Calculated properties

At the r2SCAN level, SrIrPdGa2 (I-4m2) shows a mean Bader effective charge QB of Sr of 1.41 e, a mean Bader effective charge QB of Ir of -1.06 e, a mean Bader effective charge QB of Pd of -0.61 e and a mean Bader effective charge QB of Ga of 0.13 e. According to r2SCAN+U+rVV10, Fe2TcI8 (C2/m) has a mean Bader effective charge QB of Fe of 1.01 e, a mean Bader effective charge QB of Tc of 1.00 e and a mean Bader effective charge QB of I of -0.38 e. At the r2SCAN level, Ca2PtGe (P2_1/m) shows a mean Bader effective charge QB of Ca of 1.38 e, a mean Bader effective charge QB of Pt of -1.72 e and a mean Bader effective charge QB of Ge of -1.04 e. According to r2SCAN, Ba3Si2N4 (Imma) has a mean Bader effective charge QB of Ba of 1.03 e, a mean Bader effective charge QB of Si of 3.14 e and a mean Bader effective charge QB of N of -2.31 e.